## (2×1)-reconstructed Si0.5Ge0.5(100) surface with every dimer atom capped by a single Cl, recoil ejection of GeCl from the surface, kick along the outward normal to the group GeCl as a whole, which has 2 Ge-Ge and 1 Ge-Si bonds to the surface and whose Ge lies 2.05 Å below the highest atom, 1.22 nm² cell at 0 K
r2SCAN molecular dynamics results
remark: not checked against measurements
estimated residual outward kinetic energy of GeCl after escape, for a recoil energy of 7.011 eV: 0.23 eV
estimated residual outward kinetic energy of GeCl after escape, for a recoil energy of 7.397 eV: 0.74 eV